Simulation summary

Q: What does DFT-r2SCAN give for NiSiP₂ [P4̄m2] (C222 ordering)?
A: The volume is 16.6 Å³ per atom.

Task: estimate the EAM (force field) result for W5Co [Cmmm] (-0.75% uniaxial strain along [100]).
Answer: volume 15.4 Å³ per atom

Q: What does DFT-PBEsol give for Rb2KAg3Sb2 [R-3m]?
A: The volume is 32.0 Å³ per atom.

Q: What does DFT-PBEsol give for ordered PbS₀.₂₅Se₀.₅Te₀.₂₅ [F222] ((110) plane strained biaxially by +3%) (remark: doubtful: it relaxed to a cell whose proportions differ from the given one's by over 8%)?
A: The volume is 30.2 Å³ per atom.

Task: estimate the DFT-PBEsol result for BaIrRhO6 [P312].
Answer: volume 14.7 Å³ per atom

Task: estimate the DFT-PBEsol result for Fe₃Pd₄ [R3].
Answer: volume 13.5 Å³ per atom

Q: What does DFT-r2SCAN give for ordered Cs₀.₂₅Li₀.₇₅TaS₃ [Im3̄]?
A: The volume is 19.9 Å³ per atom.

Task: estimate the rev-vdW-DF2 result for PtSi₂O₄ [P2₁/c].
Answer: volume 10.7 Å³ per atom

Task: estimate the PET-OMat-S (machine-learned potential) result for Fe2Pt2PdNi2 [C2/m] (+0.5% uniaxial strain along [001]).
Answer: volume 12.8 Å³ per atom

Q: What does DFT-PBEsol give for W₂MoGa₂ [P4/mbm]?
A: The volume is 15.1 Å³ per atom.

Task: estimate the DFT-PBEsol result for CdHgZn₄Se₆ [P3m1].
Answer: volume 24.4 Å³ per atom

Q: What does DFT (LDA) give for C₂Br₆Zn [P2₁/c] (pressure: 2 GPa)?
A: The volume is 23.7 Å³ per atom.

Q: What does PET-OMat-S (machine-learned potential) give for TiMnFe₂Ir₂Al₂ [I4̄]?
A: The volume is 13.0 Å³ per atom.

Q: What does rigid-ion Morse (force field) give for TiSi₂O₆ [C2]?
A: The volume is 14.4 Å³ per atom.

Task: estimate the mBEEF result for Y4Sb3Se [Pmm2].
Answer: volume 29.4 Å³ per atom

Task: estimate the DFT-r2SCAN result for ordered GaSb₀.₅As₀.₅ [Cmmm].
Answer: volume 27.2 Å³ per atom